First-principles data

a (001)-oriented V6Mo2Mn surface in C2/m, monoclinic (18.9 Å film) was studied in GGA-PBEsol, where its work function φ equals 3.62 eV.
Within GGA-PBEsol, a film with its surfaces parallel to the (100) planes of PdNiP (about 14 Å thick (on the ordered crystal's own axes), with Mn for the outermost Ni) is found to have a work function φ of 4.69 eV.